Calculated properties

Formula & Space group & Case & Theory & Total magnetization of the cell [μ_B] & Maximum local spin moment [μ_B] \\
\hline
Hg2ZnSeTe2 & P3m1 & neutral Se-on-Hg antisite (next to 4 Te), 24-atom cell & TASK & 2 & 0.580 \\